Computed values

We ran r2SCAN on rock-salt TiC (space group Fm-3m) and found that its phonon-limited resistivity at 300 K is 11.7 μΩ cm. When it is measured, the resistivity is 61 μΩ cm.
We ran r2SCAN on Y5BSe4 (space group I4/m) and found that its phonon-limited resistivity at 300 K is 29.8 μΩ cm.